First-principles data

| Crystal | Symmetry | Case | Functional | Calculated gap between filled and empty levels [eV] |
|---|---|---|---|---|
| InAlPSb | R3m | - | DFT-HSE06 | 0.055 |
| monoclinic Ga6NP2As3 | Pm | aluminum-for-gallium substitution (site 6 of 6), site fraction 1/12 | DFT-HSE06 | 0.184 |